Computed values

| Formula | System | Functional | Remark | ¹¹⁵In NMR quadrupolar coupling parameter C_Q [MHz] |
|---|---|---|---|---|
| amorphous InGaZnO4 of low density (4.75 g/cm³) | In atom (bonded to 5 O at 2.07 to 2.45 Å), defect-free, quenched sample 6 | r²SCAN with semicore states | such values missed their lab check, which had only other elements; a learned potential made the glass | 379 |